Formula, Space group, Functional, Volume per atom [A^3/atom]
ScTiIrNi, F-43m, DFT-r2SCAN, 15.1